Calculated properties

Task: estimate the RPBE ΔSCF on r²SCAN+rVV10 geometries result for a Br atom (bonded to H, and to Ru of the surface) of intact adsorbed HBr on pristine Ru(0001) (θ = 0.99 nm⁻²) (remark: at best metastable, as a reacted form is lower).
Answer: core-level Br 3d5/2 binding energy (from the Fermi level, calibrated to one measured line) 70.61 eV

Q: What does RPBE ΔSCF on r²SCAN+rVV10 geometries give for a Br atom (bonded to Si of the surface) of adsorbed atomic Br on clean NiSi(010) slab (Miller indices referred to the Pnma cell with b shortest) (θ = 0.89 nm⁻²) (remark: its lab check passed, but had no case like this; the thin slab distorts; the surface is metastable, as it has a lower form)?
A: The core-level Br 3d5/2 binding energy (from the Fermi level, calibrated to one measured line) is 68.89 eV.

Task: estimate the r²SCAN ΔSCF on r²SCAN+rVV10 geometries result for a Br atom (bonded to Hf; accepting an H bond from O; one of 4 alike) of intact adsorbed HfBr4 on amorphous SiO2 with a surface OH density of 4.1 nm⁻² (θ = 0.69 nm⁻²) (remark: its lab check passed, but had no case like this; one small patch, and a learned potential made the glass; the surface is metastable, as it has a lower form).
Answer: core-level Br 3d5/2 binding energy (from the vacuum level of the adsorbate-free surface, calibrated to one measured line) 74.45 eV

Q: What does r²SCAN ΔSCF on r²SCAN+rVV10 geometries give for a Br atom (in Br2Si; bonded to Si) of reacted SiBr4 (split into Br2Si (on Ir) and 2 × Br (on Ir)) on pristine Ir(111) (θ = 0.98 nm⁻²) (remark: its lab check passed, but had no case like this; other products may be lower)?
A: The core-level Br 3d5/2 binding energy (from the Fermi level, calibrated to one measured line) is 69.10 eV.

Q: What does r²SCAN ΔSCF on r²SCAN+rVV10 geometries give for a Br atom (in Br3Hf; bonded to Hf; accepting an H bond from N; one of 3 alike) of the adsorbed product of the step N-H* + HfBr4 → N-HfBr3* + HBr on β-Si3N4(0001) with 6.0 NH2 and 6.0 NH per nm² (coverage 0.67 per nm²) (remark: its lab check passed, but had no case like this; the product may have lower forms)?
A: The core-level Br 3d5/2 binding energy (from the vacuum level of the adsorbate-free surface, calibrated to one measured line) is 72.04 eV.

Q: What does PBEsol ΔSCF on r²SCAN+rVV10 geometries give for a Br atom (in Br3Si; bonded to Si) of reacted SiBr4 (split into Br3Si (on Cu) and Br (on Cu)) on pristine Cu(111) (θ = 1.14 nm⁻²) (remark: its lab check passed, but had no case like this; other products may be lower)?
A: The core-level Br 3d5/2 binding energy (from the Fermi level, calibrated to one measured line) is 69.12 eV.

Task: estimate the r²SCAN ΔSCF on r²SCAN+rVV10 geometries result for a Br atom (bonded to Si; Br-Si 2.40 Å; one of 2 alike) of intact adsorbed SiBr4 on amorphous Al2O3 with a surface OH density of 7.2 nm⁻² (θ = 0.90 nm⁻²) (remark: its lab check passed, but had no case like this; one small patch, and a learned potential made the glass; the surface is metastable, as it has a lower form; at best metastable, as a reacted form is lower).
Answer: core-level Br 3d5/2 binding energy (from the vacuum level of the adsorbate-free surface, calibrated to one measured line) 73.88 eV

Q: What does HSE06 ΔSCF on r²SCAN+rVV10 geometries give for a Br atom (bonded to Hf of the surface; accepting an H bond from N, accepting 2 H bonds from O) of reacted HBr (split into Br (on Hf) and H (on O)) on aminated m-HfO2(001) with 3.8 bridging NH2/nm² and 3.8 bridging OH/nm² (θ = 0.95 nm⁻²) (remark: its lab check passed, but had no case like this; the surface is metastable, as it has a lower form; other products may be lower)?
A: The core-level Br 3d5/2 binding energy (from the vacuum level of the adsorbate-free surface, calibrated to one measured line) is 72.83 eV.